Simulation summary

sapphire (alumina), Hf–H complex (Hf_Al–H_i), net spin 1 μB at charge -1 and 0 μB at charge -2, in a metastable form at charge -1 by DD-r2SCAN (remark: one vibration describes it poorly; such barriers missed their lab check, and real ones can be far lower) → classical activation energy for electron capture at charge -1, from the CC diagram 0.02 eV, non-radiative electron-capture barrier by Marcus theory, starting from charge state -1 0.00 eV
tetragonal SrTiO3 in I4/mcm, Re on Ti's site, net spin 0 μB at charge +3 and 1 μB at charge +2 by DD-r2SCAN (remark: the carrier changes its orbital on the way; depends on the cell's size; may include a distortion of the host itself; from an extrapolated curve; such barriers missed their lab check, and real ones can be far lower) → classical activation energy for electron capture at charge +3, from the CC diagram 0.10 eV
sphalerite-type cadmium telluride, substitutional Pb impurity at the Cd site, net spin 1 μB at charge +1 and 0 μB at charge 0 by DFT (r2SCAN) (remark: such barriers missed their lab check, and real ones can be far lower) → classical activation energy for electron capture at charge +1, from the CC diagram 0.57 eV, non-radiative electron-capture barrier by Marcus theory, starting from charge state +1 0.74 eV, hole capture barrier from Marcus theory (initial charge state 0) 0.01 eV
monoclinic hafnium oxide, N–vacancy complex (N_O–V_O), on the O site with 4 Hf neighbours at a mean 2.20 Å and the O site with 3 Hf neighbours at a mean 2.08 Å, net spin 1 μB at charge +2 and 0 μB at charge +1, in a metastable form at charge +2 by DFT (r2SCAN) (remark: one charge is never the lowest (negative U); such barriers missed their lab check, and real ones can be far lower) → classical activation energy for electron capture at charge +2, from the CC diagram 2.19 eV
bixbyite indium oxide, substitutional Co impurity at the In site, on the In site with 6 O neighbours at a mean 2.18 Å, net spin 3 μB at charge +1 and 4 μB at charge 0, in a metastable form at charge +1 by DD-r2SCAN (remark: such barriers missed their lab check, and real ones can be far lower) → classical activation energy for electron capture at charge +1, from the CC diagram 0.51 eV, non-radiative electron-capture barrier by Marcus theory, starting from charge state +1 1.08 eV
wurtzite aluminum nitride in P6_3mc, #186, substitutional P impurity at the N site, net spin 1 μB at charge +1 and 0 μB at charge 0 by DD-r2SCAN (remark: from an extrapolated curve; such barriers missed their lab check, and real ones can be far lower) → classical h⁺ capture barrier (CCD curve crossing, q_initial = 0) 0.19 eV
rock salt magnesium oxide, substitutional N impurity at the O site, net spin 1 μB at charge +4 and 0 μB at charge +3 by DFT (r2SCAN) (remark: it has rearranged away from the named sites; the spin is unsure; an unsure charge correction; one charge would lose its carrier to a band; such barriers missed their lab check, and real ones can be far lower) → classical h⁺ capture barrier (CCD curve crossing, q_initial = +3) 0.75 eV
monoclinic zirconia, substitutional Se impurity at the O site, on the O site with 3 Zr neighbours at a mean 2.09 Å, net spin 1 μB at charge +1 and 0 μB at charge 0 by DFT (r2SCAN) (remark: it has rearranged away from the named sites; one charge is never the lowest (negative U); the host also self-traps holes; such barriers missed their lab check, and real ones can be far lower) → classical h⁺ capture barrier (CCD curve crossing, q_initial = 0) 0.08 eV, hole capture barrier from Marcus theory (initial charge state 0) 0.03 eV
HfZrO4 (HZO) in Pc, #7, C–H complex (C_O–H_i), on the O site with 2 Hf + 1 Zr neighbours at a mean 2.11 Å, net spin 1 μB at charge 0 and 0 μB at charge -1, in a metastable form at charge -1 by DD-r2SCAN (remark: one charge is never the lowest (negative U); such barriers missed their lab check, and real ones can be far lower) → classical activation energy for electron capture at charge 0, from the CC diagram 1.12 eV, non-radiative electron-capture barrier by Marcus theory, starting from charge state 0 0.81 eV
wurtzite ZnO in P63mc, S on O's site next to a vacancy of O, net spin 1 μB at charge +1 and 0 μB at charge 0 by DFT (r2SCAN) (remark: one charge is never the lowest (negative U); such barriers missed their lab check, and real ones can be far lower) → classical activation energy for electron capture at charge +1, from the CC diagram 0.00 eV, non-radiative electron-capture barrier by Marcus theory, starting from charge state +1 0.00 eV, classical h⁺ capture barrier (CCD curve crossing, q_initial = 0) 0.04 eV, hole capture barrier from Marcus theory (initial charge state 0) 0.04 eV
cubic Y2O3 in Ia-3, Si on Y's site, on the Y site with 6 O neighbours at a mean 2.28 Å, net spin 1 μB at charge 0 and 0 μB at charge -1, in a metastable form at charge 0 by hybrid DFT (HSE06) (remark: it has rearranged away from the named sites; one charge is never the lowest (negative U); the host also self-traps holes; from an extrapolated curve; such barriers missed their lab check, and real ones can be far lower) → classical h⁺ capture barrier (CCD curve crossing, q_initial = -1) 1.13 eV
alpha-quartz SiO2 in P3221, B on Si's site next to Ge on Si's site, net spin 1 μB at charge -2 and 0 μB at charge -3, in a metastable form at charge -2 by hybrid DFT (HSE06) (remark: it has rearranged away from the named sites; one charge is never the lowest (negative U); the pair isn't bound at some charges; an unsure charge correction; such barriers missed their lab check, and real ones can be far lower) → classical activation energy for electron capture at charge -2, from the CC diagram 0.18 eV, non-radiative electron-capture barrier by Marcus theory, starting from charge state -2 0.24 eV
alpha-quartz germanium dioxide in P3_121, #152, vacancy on the O sublattice, net spin 1 μB at charge +1 and 0 μB at charge 0, in a metastable form at charge 0 by DFT (r2SCAN) (remark: one charge is never the lowest (negative U); such barriers missed their lab check, and real ones can be far lower) → classical activation energy for electron capture at charge +1, from the CC diagram 0.04 eV, non-radiative electron-capture barrier by Marcus theory, starting from charge state +1 0.02 eV, classical h⁺ capture barrier (CCD curve crossing, q_initial = 0) 0.57 eV, hole capture barrier from Marcus theory (initial charge state 0) 0.46 eV
ZB indium phosphide, In-on-P antisite defect, net spin 1 μB at charge -1 and 0 μB at charge -2 by hybrid DFT (HSE06) (remark: such barriers missed their lab check, and real ones can be far lower) → classical activation energy for electron capture at charge -1, from the CC diagram 0.04 eV, non-radiative electron-capture barrier by Marcus theory, starting from charge state -1 0.04 eV, hole capture barrier from Marcus theory (initial charge state -2) 1.11 eV
anatase titanium dioxide in I4_1/amd, #141, vacancy on the Ti sublattice, net spin 2 μB at charge 0 and 1 μB at charge -1, in a metastable form at charge 0 by DFT (r2SCAN) (remark: one charge is never the lowest (negative U); one vibration describes it poorly; the host also self-traps holes; from an extrapolated curve; such barriers missed their lab check, and real ones can be far lower) → classical h⁺ capture barrier (CCD curve crossing, q_initial = -1) 0.12 eV, hole capture barrier from Marcus theory (initial charge state -1) 0.14 eV
c-boron nitride, vacancy on the N sublattice, net spin 1 μB at charge +2 and 0 μB at charge +1 by HISS (remark: such barriers missed their lab check, and real ones can be far lower) → classical h⁺ capture barrier (CCD curve crossing, q_initial = +1) 0.00 eV, hole capture barrier from Marcus theory (initial charge state +1) 0.00 eV
beta-silicon nitride, C–vacancy complex (C_N–V_N), on the N site with 3 Si neighbours at a mean 1.74 Å and the N site with 3 Si neighbours at a mean 1.74 Å, net spin 1 μB at charge -1 and 0 μB at charge -2, in a metastable form at charge -1 by HISS (remark: the pair isn't bound at some charges; such barriers missed their lab check, and real ones can be far lower) → classical activation energy for electron capture at charge -1, from the CC diagram 0.70 eV, non-radiative electron-capture barrier by Marcus theory, starting from charge state -1 0.47 eV, hole capture barrier from Marcus theory (initial charge state -2) 2.28 eV
wurtzite GaN in P63mc, F on N's site next to S on N's site, net spin 1 μB at charge +2 and 0 μB at charge +1 by hybrid DFT (HSE06) (remark: one charge is never the lowest (negative U); the pair isn't bound at some charges; such barriers missed their lab check, and real ones can be far lower) → classical activation energy for electron capture at charge +2, from the CC diagram 0.11 eV, non-radiative electron-capture barrier by Marcus theory, starting from charge state +2 0.08 eV, classical h⁺ capture barrier (CCD curve crossing, q_initial = +1) 0.10 eV, hole capture barrier from Marcus theory (initial charge state +1) 0.06 eV
monoclinic InGaZnO4 (IGZO) in P2/m, #10, Hf–F complex (Hf_In–F_i), with its cations ordered, on the In site with 6 O neighbours at a mean 2.19 Å, net spin 0 μB at charge +2 and 1 μB at charge +1 by DFT (r2SCAN) (remark: the same atoms are lower as another defect; a lower electronic state was found; one charge would lose its carrier to a band; one vibration describes it poorly; from an extrapolated curve; such barriers missed their lab check, and real ones can be far lower) → classical activation energy for electron capture at charge +2, from the CC diagram 0.03 eV
zircon-type hafnium silicate, substitutional N impurity at the O site, net spin 1 μB at charge +2 and 0 μB at charge +1, in a metastable form at charge +2 by hybrid DFT (HSE06) (remark: one charge is never the lowest (negative U); the same atoms are lower as another defect; the spin is unsure; such barriers missed their lab check, and real ones can be far lower) → classical h⁺ capture barrier (CCD curve crossing, q_initial = +1) 0.03 eV, hole capture barrier from Marcus theory (initial charge state +1) 0.03 eV
zinc-blende GaSb in F-43m, Ga on Sb's site, net spin 1 μB at charge -1 and 0 μB at charge -2 by hybrid DFT (HSE06) (remark: depends on the cell's size; such barriers missed their lab check, and real ones can be far lower) → classical activation energy for electron capture at charge -1, from the CC diagram 0.25 eV
zinc blende SiGe in F-43m, #216, Sb–vacancy complex (Sb_Si–V_Si), an ordered alloy, net spin 1 μB at charge 0 and 2 μB at charge -1 by DFT (r2SCAN) (remark: the same atoms are lower as another defect; the spin is unsure; from an extrapolated curve; such barriers missed their lab check, and real ones can be far lower) → classical activation energy for electron capture at charge 0, from the CC diagram 0.43 eV, classical h⁺ capture barrier (CCD curve crossing, q_initial = -1) 1.25 eV
zinc-blende GaAs in F-43m, Te on As's site next to a vacancy of As, net spin 1 μB at charge +1 and 0 μB at charge 0 by HISS (remark: one charge is never the lowest (negative U); one vibration describes it poorly; from an extrapolated curve; such barriers missed their lab check, and real ones can be far lower) → classical h⁺ capture barrier (CCD curve crossing, q_initial = 0) 0.00 eV, hole capture barrier from Marcus theory (initial charge state 0) 0.00 eV
4H-SiC in P63mc, B on C's site next to a vacancy of C, on the quasi-cubic site of C and the quasi-cubic site of C, net spin 1 μB at charge 0 and 0 μB at charge -1 by hybrid DFT (HSE06) (remark: from an extrapolated curve; such barriers missed their lab check, and real ones can be far lower) → classical h⁺ capture barrier (CCD curve crossing, q_initial = -1) 1.10 eV